formula; space group; case; experiment; method; result
Be₉Sb₂SiTe₈; P4̄m2, tetragonal; temperature: 300; -; r2SCAN+rVV10; "phonon thermal conductivity along the c axis at room temperature from r2SCAN Boltzmann transport calculations 35.76 W/m·K; increase in lattice thermal conductivity on isotopic purification at room temperature (dispersion-corrected r2SCAN) 62.2 %"
Ba₂HgTe₃; Pnma, orthorhombic; temperature: 300; -; DFT-r2SCAN; phonon thermal conductivity along the c axis at room temperature from r2SCAN Boltzmann transport calculations 0.44 W/m·K
ZnAl2SiAs4; I-42m; temperature: 300; -; DFT-r2SCAN; phonon thermal conductivity along the c axis at room temperature from r2SCAN Boltzmann transport calculations 30.59 W/m·K
GaN; -; temperature: 300; thermal conductivity = 225 W/(m K) (wurtzite, along c, low defect density, natural isotopes); DFT-r2SCAN; phonon thermal conductivity along the c axis at room temperature from r2SCAN Boltzmann transport calculations 231.79 W/m·K
Hg₂Cd₂GeS₆; Cc, monoclinic; temperature: 300; -; r2SCAN+rVV10; phonon thermal conductivity along the c axis at room temperature from r2SCAN Boltzmann transport calculations 0.65 W/m·K
TiSnO4; Cmm2; temperature: 300; -; DFT-r2SCAN; phonon thermal conductivity along the c axis at room temperature from r2SCAN Boltzmann transport calculations 17.37 W/m·K
Li₃Sr₂NbP₄; P3̄m1, trigonal; temperature: 300; -; DFT-r2SCAN; phonon thermal conductivity along the c axis at room temperature from r2SCAN Boltzmann transport calculations 4.11 W/m·K
Zr₂CoCuSn₂; P4̄m2, tetragonal; temperature: 300; -; DFT-r2SCAN; phonon thermal conductivity along the c axis at room temperature from r2SCAN Boltzmann transport calculations 11.12 W/m·K
CsBaVO₄; P2₁2₁2₁, orthorhombic; temperature: 300; -; DFT-r2SCAN; phonon thermal conductivity along the c axis at room temperature from r2SCAN Boltzmann transport calculations 0.81 W/m·K
Sr₂HfO₄; Pbca, orthorhombic; temperature: 300; -; DFT-r2SCAN; phonon thermal conductivity along the c axis at room temperature from r2SCAN Boltzmann transport calculations 1.61 W/m·K
Ba2Ge4Te3Se7; R32; temperature: 300; -; r2SCAN+rVV10; phonon thermal conductivity along the c axis at room temperature from r2SCAN Boltzmann transport calculations 0.22 W/m·K
C-type Y₂O₃; -; temperature: 300, grain: 20; thermal conductivity = 13.5 W/(m K) (approximate value); DFT-r2SCAN; phonon thermal conductivity along the c axis at room temperature from r2SCAN Boltzmann transport calculations 13.29 W/m·K